First-principles data

Ru2Al3, (001) surface slab, thickness of about 14 Å, with substitution of the outermost Al by Co by GGA-PBE → near-Fermi-level density of states (DOS, window half-width ≈ 0.2 eV) 0.750 states/eV per atom, spin polarisation in the vicinity of the Fermi level -37.49 %, largest single-site spin moment (m_max) 1.854 μB
In2Ga2P3Bi [Cm] by GGA-PBEsol (remark: doubtful) → near-Fermi-level density of states (DOS, window half-width ≈ 0.2 eV) 0.080 states/eV per atom
(10-10)-oriented 4H hexagonal elemental silver surface, 9.9 Å thick film by GGA-PBEsol → near-Fermi-level density of states (DOS, window half-width ≈ 0.2 eV) 0.286 states/eV per atom
C40 VSi2 [P6422], (0001) surface, 6.4 Å film by PW91 → near-Fermi-level density of states (DOS, window half-width ≈ 0.2 eV) 0.812 states/eV per atom
(10-10)-oriented TiPdGe surface [P-62m], 9.5 Å thick film by GGA-PBEsol → near-Fermi-level density of states (DOS, window half-width ≈ 0.2 eV) 0.897 states/eV per atom
NaHg, (001) surface slab, thickness of about 8 Å, with substitution of the outermost Hg by Au by DFT-LDA → near-Fermi-level density of states (DOS, window half-width ≈ 0.2 eV) 0.351 states/eV per atom
(001)-oriented PtSn4 surface [Ccce], 6.4 Å thick film by r²SCAN (remark: doubtful) → near-Fermi-level density of states (DOS, window half-width ≈ 0.2 eV) 0.447 states/eV per atom
CrNb2CN2 [Immm], (001) surface, 13.8 Å film by GGA-PBEsol → near-Fermi-level density of states (DOS, window half-width ≈ 0.2 eV) 0.475 states/eV per atom, spin polarisation in the vicinity of the Fermi level 14.08 %, largest single-site spin moment (m_max) 1.931 μB
(100)-oriented BaZn2Ga2 surface [P4/nmm], 4.5 Å thick film by GGA-PBE → near-Fermi-level density of states (DOS, window half-width ≈ 0.2 eV) 0.604 states/eV per atom
PtCu, (11-20) surface slab, approximately 10 Å thick, {110} in cubic notation, with silver replacing the outermost copper by RPBE → near-Fermi-level density of states (DOS, window half-width ≈ 0.2 eV) 0.608 states/eV per atom
WGeSn [C2/m] by r²SCAN → near-Fermi-level density of states (DOS, window half-width ≈ 0.2 eV) 0.266 states/eV per atom
RhCuAl4 [I422], (100) surface, 6.0 Å film by GGA-PBE → near-Fermi-level density of states (DOS, window half-width ≈ 0.2 eV) 0.636 states/eV per atom
(110)-oriented fluorite-type lanthanum dihydride surface [Fm-3m], 7.9 Å thick film by GGA-PBE → near-Fermi-level density of states (DOS, window half-width ≈ 0.2 eV) 0.312 states/eV per atom
(001)-oriented CoWP surface [Pnma], 13.4 Å thick film by GGA-PBEsol (remark: doubtful: the average over energy may be far from the value at the Fermi level itself, and can even change the other way) → near-Fermi-level density of states (DOS, window half-width ≈ 0.2 eV) 0.675 states/eV per atom
antifluorite diiridium phosphide by GGA-PBEsol → near-Fermi-level density of states (DOS, window half-width ≈ 0.2 eV) 0.309 states/eV per atom, Fermi velocity averaged over the Fermi surface 9.691 10⁵ m/s
(001)-oriented WGeSi surface [Cmcm], 7.0 Å thick film by GGA-PBE → near-Fermi-level density of states (DOS, window half-width ≈ 0.2 eV) 0.636 states/eV per atom